DFT results

- ScRhAu2 (space group I4/mmm): r2SCAN+SOC (remark: doubtful: it includes the strain energy of another functional's geometry) formation energy -0.71 eV per atom
- La2Rh2Au (space group P4/mbm): DFT-PBEsol formation energy -0.68 eV per atom
- Ag3PdZn2Si4 (space group C2): DFT-PBEsol formation energy 0.05 eV per atom
- Y2LuScO6 (space group P-6m2): DFT-PBEsol formation energy -3.58 eV per atom
- Hg2TeO4 (space group P2/c): rev-vdW-DF2 formation energy -0.62 eV per atom
- La2AgF8 (space group C2/m): hybrid DFT (HSE06) (remark: doubtful: it includes the strain energy of another functional's geometry) formation energy -3.35 eV per atom
- Na4InRh3Se8 (space group R-3m): TPSS (remark: doubtful: it includes the strain energy of another functional's geometry) formation energy -0.72 eV per atom
- Ti2Ir2SiGe (space group P-6m2): vdW-DF-cx formation energy -0.80 eV per atom
- CoIn6Bi2 (space group P-62m): MACE-MPA-0 (machine-learned potential) formation energy 0.05 eV per atom
- Ca4In3 (space group R-3): hybrid DFT (HSE06) (remark: doubtful: it includes the strain energy of another functional's geometry) formation energy -0.43 eV per atom
- BaPbSrCaTe4 (space group P2/m): TPSS formation energy -1.44 eV per atom
- Ba5Ta2Nb2O15 (space group P3m1): DFT-PBEsol formation energy -3.11 eV per atom